* yttrium scandium aluminum nitride (Y<sub>2</sub>ScAlN<sub>4</sub>) (Pmmm, #47): r2SCAN+SOC (remark: doubtful) electron effective mass m* 0.28 mₑ
* Na<sub>2</sub>O<sub>4</sub>SiSr (I-42m, #121): PBEsol+D3 electron effective mass m* 0.41 mₑ
* barium cadmium tin oxide (BaCd<sub>3</sub>Sn<sub>2</sub>O<sub>8</sub>) (Pm, #6): r2SCAN electron effective mass m* 0.24 mₑ
* aluminum tungsten oxide (Al<sub>6</sub>WO<sub>12</sub>) (R-3, #148): HISS (remark: doubtful) electron effective mass m* 6.13 mₑ
* AsCsLi<sub>4</sub>PRb (Pmm2, #25): r2SCAN electron effective mass m* 0.29 mₑ
* magnesium cadmium zinc oxide (MgCd<sub>2</sub>ZnO<sub>4</sub>) (Pm, #6): LDA electron effective mass m* 0.14 mₑ
* MgCd4Se2Te3 (I-4m2): r2SCAN electron effective mass m* 0.11 mₑ
* sodium thallium bromide (Na<sub>3</sub>Tl<sub>2</sub>Br<sub>5</sub>) (C2/m, #12): HSE06 (remark: doubtful) electron effective mass m* 0.68 mₑ
* ScGaAl2N4 (P2/m): mBJ electron effective mass m* 0.61 mₑ
* sodium lithium beryllium arsenide (NaLiBe<sub>2</sub>As<sub>2</sub>) (P-3m1, #164): TASK (remark: doubtful) electron effective mass m* 0.65 mₑ
* cesium barium iridium hydride (CsBaIrH<sub>6</sub>) (F-43m, #216): rev-vdW-DF2 electron effective mass m* 1.06 mₑ
* F<sub>2</sub>O<sub>6</sub>Sb<sub>2</sub>Zr (P-3m1, #164): AK13 electron effective mass m* 0.70 mₑ
* barium tungsten fluoride (BaWF<sub>6</sub>) (R-3m, #166): r2SCAN (remark: doubtful: the gap is so narrow that the bands may be inverted) electron effective mass m* 7.03 mₑ
* BaGeLi<sub>2</sub>S<sub>2</sub>Se<sub>2</sub> (Fmm2, #42): EV93 electron effective mass m* 0.49 mₑ
* francium zinc cadmium iodide (Fr<sub>2</sub>ZnCdI<sub>6</sub>) (P-3m1, #164): PBEsol electron effective mass m* 0.53 mₑ
* Cs2Rb2BeAs2 (R-3m): r2SCAN electron effective mass m* 0.30 mₑ
* Ag<sub>2</sub>BaS<sub>3</sub>SeSn (P1, #1): PBEsol+D3(BJ) electron effective mass m* 0.25 mₑ
* Ge<sub>5</sub>N<sub>8</sub>Si (F-43m, #216): MN15-L electron effective mass m* 0.30 mₑ
* BiS<sub>2</sub>Sc<sub>3</sub>Te<sub>4</sub> (R3m, #160): r2SCAN+D3(BJ) electron effective mass m* 0.82 mₑ
* Cu<sub>2</sub>GeSSe<sub>2</sub> (Cmc2<sub>1</sub>, #36): HSE06 electron effective mass m* 0.14 mₑ
* Sc7AlN8 (Cmmm): r2SCAN+rVV10 (remark: doubtful) electron effective mass m* 0.26 mₑ
* O<sub>6</sub>Sc<sub>2</sub>SiZn (R3, #146): r2SCAN electron effective mass m* 0.57 mₑ
* cesium silver rhodium chloride (Cs<sub>2</sub>AgRhCl<sub>6</sub>) (Fm-3m, #225): r2SCAN electron effective mass m* 0.46 mₑ
* barium lutetium sulfide (BaLu<sub>2</sub>S<sub>4</sub>) (Fd-3m, #227): r2SCAN electron effective mass m* 0.52 mₑ
* O<sub>8</sub>Si<sub>3</sub>Sn (Pmmm, #47): r2SCAN electron effective mass m* 0.38 mₑ
* SSe<sub>3</sub>Zr<sub>2</sub> (P-1, #2): r2SCAN (remark: doubtful) electron effective mass m* 0.47 mₑ
* Mg<sub>2</sub>S<sub>3</sub>Se<sub>3</sub>Zn<sub>4</sub> (P2/m, #10): r2SCAN (remark: doubtful: the gap is so narrow that the bands may be inverted) electron effective mass m* 0.24 mₑ
* trisodium orthovanadate (P-43m, #215): PBEsol (remark: doubtful) electron effective mass m* 2.62 mₑ
* CdGeO<sub>6</sub>Zn<sub>3</sub> (R3m, #160): HSE06 electron effective mass m* 0.21 mₑ
* BaMg2Sb2O8 (R-3): r2SCAN electron effective mass m* 0.42 mₑ
* Cd<sub>2</sub>InNaS<sub>3</sub>Se (Cm, #8): r2SCAN electron effective mass m* 0.20 mₑ
* C<sub>7</sub>Si<sub>4</sub>Zr<sub>3</sub> (R3m, #160): HSE06 electron effective mass m* 0.56 mₑ